Simulation summary

DFT (PBEsol) run on (110)-oriented cubic Fr2KAlCl6 surface (#225), 7.5 Å slab finished: electron affinity = 2.11 eV
r2SCAN meta-GGA run on (101)-oriented tetragonal TaNb4Ge3 surface (#140), 9.1 Å slab finished: surface energy = 1.95 J/m2
DFT (PBEsol) run on (010)-oriented monoclinic CaScAuTe3 surface (#11), 10.3 Å slab finished: electron affinity = 4.26 eV
r2SCAN meta-GGA run on monoclinic GaSiGe2C3N (#6) finished: electron effective mass = 0.36 m_e